Simulation summary

1. fergusonite LaNbO4(010) (C2/c): r2SCAN+rVV10 surface energy σ 0.87 J/m²
2. LuTa7O19 (lutetium tantalum oxide) (P-6c2), (10-11) face: DFT-r2SCAN surface energy σ 1.41 J/m²
3. Ca-Cu compound CaCu5 (P6/mmm), (11-20) face: DFT-r2SCAN surface energy σ 1.36 J/m²
4. CaMg3O4 (calcium magnesium oxide) (Imm2), (010) face: DFT-r2SCAN surface energy σ 0.80 J/m²